Calculations on the etch step SF4(g) → F (on 2 Sr) + F (on 3 Sr and 1 Ti) + SF2 (on 2 O and 2 Sr), with the surface's Ti-O, Sr-O and Sr-O parted (SF4 breaking its S-F bond) on tetragonal SrTiO3(001) (clean, SrO-terminated) (A = 1.21 nm² per surface cell) with rev-vdW-DF2//r2SCAN+rVV10 (remark: not checked against measurements; the path starts from an adduct; the saddle covers only a later part of the step; the saddle covers only part of the step) yield a reverse activation energy of 1.93 eV.
With RPBE, we obtain for a regular Si-O bond near the interface of amorphous SiO2 on β-Ga2O3(-201) (1.7 Å into the amorphous SiO2 from interface 1, total charge 0, reaction: Si-O + HF → Si-F + H-O) (remark: one path at one site in one model; the bonds that change differ from those named; an end point may not be fully relaxed; the top is that of the reactants' approach, before the bond breaks; not checked against measurements) a reverse activation energy of 1.63 eV.
With r²SCAN, we obtain for an interfacial Si dangling bond with two Si and one Ge neighbours at SiO2 on Si0.75Ge0.25(110) coherently strained to Si (0.8 Å into the Si0.75Ge0.25 from interface 2, total charge +1, reaction: Si-H + H on an anion → bare Si + H2) (remark: one path at one site in one model; the H2 is bound to the site; the same calculation in HSE06 missed its lab check) a reverse activation energy of 0.17 eV.
With HSE06-D3(BJ)//r2SCAN+rVV10, we obtain for the reaction SiH4(g) + Cl* → SiH3* + HCl(g) (exchange with a surface group; the two bonds swap partners) at a surface Ge atom next to Si on Cl-covered Si(001)-2×1 (2.36 nm² cell) (remark: not checked against measurements; a higher saddle may lie on the way; other bonds change too; the saddle covers only a later part of the step; the saddle covers only part of the step) a reverse activation barrier measured from the adsorbed final state of 1.19 eV.